Simulation summary

According to r²SCAN, BaCu(SeO3)2 (C2/c) has an elastic constant (C46) of -9.6 GPa. At the r²SCAN level, orthorhombic Sr₂Ag₅Al₅ (Amm2, #38) shows an elastic constant (C44) of 28.0 GPa, an elastic constant (C55) of 47.3 GPa and an elastic constant (C66) of 36.1 GPa.